{"compound": "cubic perovskite NaNbO3", "method": "DFT (PBE)", "remark": "doubtful", "harmonic mean of the directional hole effective masses [mₑ]": 1.651}
{"compound": "Ga2AlP3", "space_group": "I-4m2", "system": "-0.75% biaxial strain in the (001) plane", "method": "GFN1-xTB (tight binding)", "ΔE vs. the undeformed cell [meV/atom]": 0.829, "mean in-plane stress (negative in compression) [GPa]": -0.809}